Calculated properties

BiNb3S6 in P6322, temperature: 300 by Boltzmann equation in r²SCAN (remark: without scattering by electrons) => mean lattice thermal conductivity at 300 K by the Boltzmann equation in r2SCAN 7.01 W/(m K), lattice thermal conductivity in r2SCAN at 300 K in the worst direction 3.51 W/(m K), ratio of the lattice thermal conductivity in r2SCAN at 300 K in the best direction to that in the worst 2.5
BiSbTe3 in P21/m, temperature: 300 by Boltzmann equation in r²SCAN+rVV10 => mean lattice thermal conductivity at 300 K by the Boltzmann equation in r2SCAN 1.33 W/(m K), lattice thermal conductivity in its worst direction at 300 K by the Boltzmann equation in r2SCAN 0.52 W/(m K), ratio of the best direction's lattice thermal conductivity to the worst's at 300 K by the Boltzmann equation in r2SCAN 3.55, mean width of the phonons, as a share of their frequency, at 300 K by the Boltzmann equation in r2SCAN 2.73 %, share of the lattice thermal conductivity that is tunnelling between modes at 300 K by the Boltzmann equation in r2SCAN 9.45 %; vs expt.: BiSbTe3 (R-3m): thermal conductivity = 1 W/(m K) (lattice part, p-type)